Calculated properties

A Ru atom (bonded to 9 Ru at 2.54 to 2.75 Å and 1 Hf at 2.69 Å; in the electrode's outer plane) in a stack of amorphous HfO2 between Ru(0001) electrodes was studied in PBEsol ΔSCF on r2SCAN geometries (remark: atoms' shifts narrowly missed their lab check; one small model of the interface; the stack has a lower, rebuilt form), where its shift in Ru 3d core-electron binding energy (CEBE) on going from RuO₄ gas (vacuum-level zero) to the solid (Fermi-level zero) equals -15.07 eV, its Ru 3d BE shift vs. the electrode-interior average equals -0.49 eV, its initial-state Ru 3d CLS (vs. electrode interior average) equals -0.45 eV and its core-hole screening contribution to the Ru 3d binding energy shift from the average line position inside the electrode equals -0.04 eV.